DFT results

compound & space group & system & functional & remark & net magnetic moment μ [Bohr magnetons per atom] \\
\hline
Cs$_{4}$TiVF$_{10}$ & C2/m, No. 12 & - & DFT (PBEsol) & - & 0.19 \\
Cd4Mn6TeS3Se6 & Pm & spins alternating (010) planes & HSE06 hybrid DFT & - & 0.00 \\
Mn$_{3}$Nb$_{2}$Ru$_{3}$ & Cmmm, No. 65 & cell parameters taken from Nb$_{2}$V$_{3}$Ru$_{3}$ & DFT (PBEsol) & - & 0.86 \\
Rb$_{2}$MgMnF$_{6}$ & Fm$\bar{3}$m, No. 225 & magnetic ordering: ferromagnetic & WC & - & 0.50 \\
alpha-Sr2VO4 & I4/mmm & -1.5% biaxial strain in the (001) plane & PBEsol+SOC & - & 0.12 \\
CoNi$_{2}$Ge & P4/mmm, No. 123 & cell parameters taken from CoNi$_{2}$Sn & v2-sregTM & - & 0.32 \\
K$_{2}$MnGeF$_{6}$ & R$\bar{3}$, No. 148 & +2% (0001) biaxial strain & DFT (PBEsol) & - & 0.50 \\
Cr3Au5 & Cmmm & - & MS1 & not the ground state & 1.59 \\
MoFeIr2 & Pmmm & on the lattice of CrFeIr2 & AM05 & - & 0.50 \\
ZrCrGaC & P3m1, No. 156 & - & HSE06 hybrid DFT & - & 0.53 \\
beta-Mn$_{2}$V$_{2}$O$_{7}$ & - & -1.6% (001) biaxial strain & MN15 & - & 0.91 \\
ZrCoNi$_{6}$ & P4/mmm, No. 123 & - & vdW-DF-C09 & - & 0.42 \\